Simulation summary

FeMn3O16P4 [Pm] / r²SCAN+U / shear modulus μ: 40.4 GPa / Young's modulus: 96.8 GPa / Poisson's ratio (μ): 0.20 / mass density: 3.62 g/cc / inverse volume compressibility: 53.0 GPa / universal elastic anisotropy index: 1.8
CHfSeZr [P63mc] / r²SCAN / shear modulus μ: 115 GPa / Young's modulus: 280 GPa / Poisson's ratio (μ): 0.21 / mass density: 9.25 g/cc / inverse volume compressibility: 163 GPa / universal elastic anisotropy index: 0.06
Bi3Sc4 [I-43d] / r²SCAN+rVV10 / shear modulus μ: 35.2 GPa / Young's modulus: 90.3 GPa / Poisson's ratio (μ): 0.28 / mass density: 7.68 g/cc / inverse volume compressibility: 69.6 GPa / universal elastic anisotropy index: 0.12
CsHoS4Si [P212121] / r²SCAN+rVV10 / shear modulus μ: 15.4 GPa / Young's modulus: 39.4 GPa / Poisson's ratio (μ): 0.28 / mass density: 4.12 g/cc / inverse volume compressibility: 28.7 GPa / universal elastic anisotropy index: 1.4 [lab value: CsHoS4Si (orthorhombic): density 4.053 g/cm³ (X-ray density)]